Calculated properties

crystal  space group  theory  remark  mixing enthalpy with respect to I$\bar{4}$2m Hg$_2$SeTe and I$\bar{4}$2m Zn$_2$SeTe [meV/atom]
triclinic Hg$_5$Se$_4$Te$_4$Zn$_3$  P1, triclinic  r2SCANh  doubtful: it includes the strain energy of another functional's geometry  14.88